Formula	Case	Theory	Local magnetic moment of the topmost Mn atoms [Bohr magnetons]
tusionite (MnSn(BO₃)₂)	(01-12) surface, a half-occupied layer of B₂O₂ termination above 2 O	r2SCAN+U	4.24